First-principles data

monoclinic hafnia (P2₁/c), Va_Hf, charge -4, atom: Hf with 7 O at 1.93 to 2.41 Å, 3.1 Å from the defect by HSE06 ΔSCF on r2SCAN geometries (remark: such values missed their lab check, which had only other elements; the frozen core may make Hf's shifts 10 to 20% too large) → Hf 4f core-level shift relative to the perfect crystal -1.23 eV
monoclinic HfO2(001) on amorphous SiO2, Hf atom (bonded to 5 O at 2.05 to 2.23 Å and 1 Si at 2.75 Å; 2.0 Å from the defect's centre; 1.2 Å into the monoclinic HfO2 from the interface) at an O vacancy (charge -1; spin moment 1 μB; 0.5 Å into the monoclinic HfO2 from the interface) in a stack by PBEsol ΔSCF on HSE06 geometries (remark: atoms' shifts narrowly missed their lab check; one small model of the interface; the mean of any spin-split line; the frozen core made Hf's shifts 21% too large in test molecules) → shift in the hafnium 4f binding energy from its average in the interior of the monoclinic HfO₂ in the structure without the defect -1.19 eV